DFT results

According to r2SCAN+SOC, valence-band holes in monoclinic SrNb2O6 (remark: The holes are so heavy that they may hop rather than move in bands, which the calculation assumes) has a S (300 K, doping 1e+18 cm⁻³) of 775 μV/K, a S (300 K, doping 1e+19 cm⁻³) of 577 μV/K, a S (300 K, doping 1e+20 cm⁻³) of 380 μV/K and a S (300 K, doping 1e+21 cm⁻³) of 188 μV/K. According to HSE06+SOC, n-type carriers in ZnP in Pbca has a S (300 K, doping 1e+18 cm⁻³) of -528 μV/K, a S (300 K, doping 1e+19 cm⁻³) of -333 μV/K, a S (300 K, doping 1e+20 cm⁻³) of -153 μV/K and a S (300 K, doping 1e+21 cm⁻³) of -40 μV/K. According to r2SCAN+SOC, valence-band holes in Cs4PbCl6 in R-3c (remark: The holes are so heavy that they may hop rather than move in bands, which the calculation assumes) has a S (300 K, doping 1e+18 cm⁻³) of 744 μV/K, a S (300 K, doping 1e+19 cm⁻³) of 546 μV/K, a S (300 K, doping 1e+20 cm⁻³) of 347 μV/K and a S (300 K, doping 1e+21 cm⁻³) of 142 μV/K. At the r2SCAN+SOC level, valence-band holes in Bi2O2Se in I4/mmm (remark: The undoped crystal's own electrons and holes change the coefficient by 10 μV/K or more up to 10¹⁸ per cm³ at 600 K and up to 10¹⁹ at 900 K, and the second set's often at heavier doping and lower temperature too. Those values, of which some even have their sign reversed, hang on the gap, and on giving electrons and holes the same relaxation time. r2SCAN usually makes a gap too narrow. HSE06 gives these bands a gap of 0.82 eV) shows a S (300 K, doping 1e+18 cm⁻³) of 622 μV/K, a S (300 K, doping 1e+19 cm⁻³) of 424 μV/K, a S (300 K, doping 1e+20 cm⁻³) of 228 μV/K and a S (300 K, doping 1e+21 cm⁻³) of 88 μV/K.